Simulation summary

Crystal  Symmetry  Case  Theory  Surface energy σ [J/m²]
InNiY2Ge5  Amm2  (110) surface, spin polarisation off  r²SCAN  0.98
InZn2Zr2  Cmmm  (001) surface  r²SCAN  1.77